We ran r2SCAN on PBEsol geometries on randomly distributed C interstitials in CoSi2 in Fm-3m (2.9 per 100 lattice sites, initial site selected by a machine-learning potential) (remark: the interstitials may not be on their most stable site; not fully relaxed) and found that its change in total energy per interstitial, starting instead near sites of Co and pushing those atoms between the sites is -0.19 eV and its ΔE/interstitial, DFT-search starting site minus original starting site is -0.13 eV.